DFT results

crystal & space group & system & functional & remark & result \\
\hline
WTeO₆ & R3̄, #148 & +1% biaxial strain parallel to (0001) & DFT-PBE & - & energy relative to the unstrained cell 0.500 meV/atom; mean in-plane stress, positive in tension 1.023 GPa \\
Sn2S3Se & Ima2 & +2% biaxial strain in the (001) plane, other dimensions held & DFT-PBEsol & - & energy relative to the unstrained cell 5.255 meV/atom; mean in-plane stress, positive in tension 1.764 GPa \\
ordered Al₀.₅In₀.₅ & P4/mmm, #123 & +3% uniaxial deformation along [001] & PET-OMat-S (machine-learned potential) & doubtful: it relaxed to a cell whose proportions differ from the given one's by over 8% & energy relative to the unstrained cell 1.412 meV/atom; uniaxial stress, positive in tension 0.733 GPa \\
ordered AlP₀.₅As₀.₅ & R3m, #160 & ε_biax = +2.4% in the (0001) plane, all other strains zero & PET-MAD-S 1.6 (machine-learned potential) & - & energy relative to the unstrained cell 13.46 meV/atom; mean in-plane stress, positive in tension 3.963 GPa \\
ordered Sb₂Se₀.₅Te₂.₅ & C2/m, #12 & under uniaxial strain of -1.5% in the [100] direction, other dimensions fixed & PW91 & - & energy relative to the unstrained cell 0.646 meV/atom; uniaxial stress, positive in tension -0.509 GPa \\
Ga3AsSb2 & I-4m2 & +3% biaxial strain in the (001) plane, other dimensions held & PET-OMat-S+D3(BJ) (machine-learned potential) & - & energy relative to the unstrained cell 17.42 meV/atom; mean in-plane stress, positive in tension 3.231 GPa \\
CaPb₃I₈ & - & isolated sheet, in-plane ε_xx = ε_yy = +0.75% & DFT-PBE & - & energy relative to the unstrained cell 0.420 meV/atom; mean in-plane stress, positive in tension 0.140 N/m \\
ordered Hf₀.₅Zr₀.₅S₂ & - & isolated sheet, in-plane ε_xx = ε_yy = +2% & PET-MAD-S 1.6 (machine-learned potential) & - & energy relative to the unstrained cell 8.499 meV/atom; mean in-plane stress, positive in tension 1.688 N/m \\
GaInN2 & R-3m & -1.2% biaxial strain in the (0001) plane & PET-MAD-S 1.6 (machine-learned potential) & - & energy relative to the unstrained cell 5.096 meV/atom; mean in-plane stress, positive in tension -6.288 GPa \\
Pd₆GeSi₂ & P6̄, #174 & +1.5% biaxial strain parallel to (0001) & DFT-PBEsol & - & energy relative to the unstrained cell 2.537 meV/atom; mean in-plane stress, positive in tension 1.732 GPa \\
cubic perovskite strontium cobaltate & Pm3̄m, #221 & ε_biax = +1% in the (001) plane, all other strains zero & PET-OMat-S (machine-learned potential) & - & energy relative to the unstrained cell 1.724 meV/atom; mean in-plane stress, positive in tension 2.294 GPa \\
ordered Ba₀.₅Sr₀.₅Zr₀.₅Ti₀.₅O₃ & Pmmm, #47 & -0.8% uniaxial deformation along [010] & DFT-PBE & - & energy relative to the unstrained cell 0.736 meV/atom; uniaxial stress, positive in tension -1.963 GPa \\